| formula | space group | method | nearest neighbours (Tc–O) [Å] | nearest neighbours (Mn–O) [Å] | nearest neighbours (Cs–O) [Å] |
|---|---|---|---|---|---|
| CsMnTc$_{2}$O$_{8}$ | C2/m | DFT-r2SCAN | 1.72 | 2.03 | 3.17 |